{"formula": "Sc2Pb4NbBiO12", "sg": "Pmm2", "xc": "DFT-r2SCAN", "remark": "doubtful: the cell and its end members may not have kept one structure", "enthalpy of mixing ΔH_mix from the Amm2 end members ScPb2NbO6 and ScPb2BiO6 [meV/atom]": 4.685}